orthorhombic KO6ScZr2 [No. 38] / DFT (r2SCAN) / density: 4.263 g/cm³ / mean distance to the nearest neighbour: 2.095 Å / lattice constant a: 8.225 Å / lattice constant b: 5.716 Å / lattice constant c: 6.007 Å / mean distance from the Sc site to its 5 nearest neighbours: 2.168 Å
tetragonal Al3CoIrPt [No. 99] / DFT-PBEsol / density: 11.14 g/cm³ / mean distance to the nearest neighbour: 2.543 Å / lattice constant a: 2.866 Å / lattice constant c: 9.565 Å / mean distance from the Co site to its 8 nearest neighbours: 2.476 Å
tetragonal Mg4SSeTe2 [No. 123] / DFT-PBE / density: 4.141 g/cm³ / mean distance to the nearest neighbour: 2.770 Å / lattice constant a: 4.038 Å / lattice constant c: 11.39 Å / mean distance from the Mg site to its 6 nearest neighbours: 2.855 Å
tetragonal BaMnPd2 [No. 123] / DFT-PBEsol / density: 8.358 g/cm³ / lattice constant a: 3.313 Å / lattice constant c: 7.334 Å / mean distance from the Pd site to its 5 nearest neighbours: 2.708 Å